r2SCAN+rVV10 run on CuGaSe2 (110)/CuInS2 (110) stack (remark: this method missed its lab check) finished: CBO (CuGaSe2 − CuInS2) = 0.38 eV
r2SCAN+rVV10 with HSE06 band edges run on TlBiTe2 (10-14)/SnF4 (001) stack finished: CBO (TlBiTe2 − SnF4) = 0.16 eV
DFT-HSE06 run on CuAlSe2 (110)/ZnSe (110) stack (remark: this method missed its lab check) finished: CBO (CuAlSe2 − ZnSe) = 0.41 eV
r2SCAN+rVV10 with HSE06 band edges run on cubic CdSe (110)/ZnTe (110) stack (remark: this method missed its lab check) finished: CBO (CdSe − ZnTe) = -1.46 eV; vs lab value: the interface of ZnTe with CdSe: conduction band offset = 1.35 eV (ZnTe's edge is the higher, film)
r2SCAN+rVV10 with HSE06 band edges run on InAs (110)/ZnTe (110) stack (remark: this method missed its lab check) finished: CBO (InAs − ZnTe) = -1.59 eV
r2SCAN+rVV10 with HSE06 band edges run on F-43m BP(100) on F-43m GaN(100), fit 2 (remark: this method missed its lab check) finished: CBO (BP − GaN) = 0.94 eV
r2SCAN+rVV10 run on F-43m InP(100) on F-43m GaAs(100), fit 2 (remark: this method missed its lab check) finished: CBO (InP − GaAs) = -0.23 eV; vs lab value: the interface of InP with GaAs: conduction band offset = 0.43 eV (in size)
r2SCAN+rVV10 with dielectric-dependent hybrid r2SCAN band edges run on CuInSe2 (110)/CuGaTe2 (110) stack (remark: this method missed its lab check) finished: CBO (CuInSe2 − CuGaTe2) = -0.85 eV
r2SCAN+rVV10 with dielectric-dependent hybrid r2SCAN band edges run on F-43m AlP(110) on I-42d CuInS2(110) (remark: this method missed its lab check) finished: CBO (AlP − CuInS2) = 0.76 eV
r2SCAN+rVV10 with HSE06 band edges run on F-43m GaAs(110) on I-42d CuInS2(110) (remark: this method missed its lab check) finished: CBO (GaAs − CuInS2) = 0.71 eV
r2SCAN+rVV10 with dielectric-dependent hybrid r2SCAN band edges run on CuInSe2 (110)/cubic CdS (110) stack (remark: this method missed its lab check) finished: CBO (CuInSe2 − CdS) = -0.39 eV; vs lab value: the interface of CdS with CuInSe2: conduction band offset = 0.31 eV (in size, (001) face, CdS on decapped CuInSe2(001), photoemission)
r2SCAN+rVV10 with HSE06 band edges run on GaP (110)/GaAs (110) stack (remark: this method missed its lab check) finished: CBO (GaP − GaAs) = 0.31 eV
r2SCAN+rVV10 run on cubic CdS (110)/Ge (110) stack (remark: this method missed its lab check) finished: CBO (CdS − Ge) = -0.54 eV; vs lab value: the interface of Ge with CdS: conduction band offset = 0 eV (in size, amorphous Ge on cleaved CdS, photoemission)
r2SCAN+rVV10 with HSE06 band edges run on AlSb (110)/cubic CdSe (110) stack (remark: this method missed its lab check) finished: CBO (AlSb − CdSe) = 1.33 eV
r2SCAN+rVV10 with HSE06 band edges run on F-43m InAs(110) on F-43m CdS(110) (remark: this method missed its lab check) finished: CBO (InAs − CdS) = -0.43 eV
r2SCAN+rVV10 with HSE06 band edges run on F-43m ZnSe(110) on Fd-3m Ge(110) (remark: this method missed its lab check) finished: CBO (ZnSe − Ge) = 0.12 eV; vs lab value: the interface of Ge with ZnSe: conduction band offset = 0.51 eV (in size, average value, amorphous and crystalline Ge, photoemission)